Simulation summary

[DFT-PBE] bixbyite diindium trioxide in Ia3̄, substitutional Zn impurity at the In site (site 2 of 2), 1-in-16 replacement: lattice parameter a = 10.27 Å, average distance from the dopant site to its 6 nearest neighbors = 2.151 Å, ΔV_atom/V_atom = -0.968 %
[DFT-PBE] Al₂Ga₂O₈Si in C2/m, substitutional Sn impurity at the Ga site, 1-in-4 replacement: lattice parameter a = 12.34 Å, b-axis length = 2.946 Å, cell length c = 9.464 Å, average distance from the dopant site to its 4 nearest neighbors = 2.044 Å, ΔV_atom/V_atom = 3.595 %
[PBE+D3(BJ)] Sn4SSe7 in P3m1, As substituting for Se (site 5 of 7), 1 in 21: lattice parameter a = 3.848 Å, cell length c = 23.07 Å, average distance from the dopant site to its 3 nearest neighbors = 2.710 Å, ΔV_atom/V_atom = -1.998 %
[DFT-PBEsol] Sn3Ge5 in P3m1: lattice parameter a = 4.245 Å, cell length c = 13.90 Å
[DFT-PBEsol] MoSSe, 2D sheet, +1% in-plane biaxial strain: lattice parameter a = 3.232 Å, geometric thickness (center to center of the outermost atoms) = 3.202 Å
[DFT-PBEsol] pyrite-type CdSe₂ in Pa3̄: lattice parameter a = 6.612 Å [measured: a = 6.615 Å (pyrite type, high-pressure phase)]
[DFT (LDA)] TiNbO4 in P-421m: lattice parameter a = 4.684 Å, cell length c = 5.922 Å
[DFT-PBEsol] alpha-NiS in P63/mmc: lattice parameter a = 3.407 Å, cell length c = 5.076 Å [measured: a = 3.44 Å (high-temperature form, NiAs type)]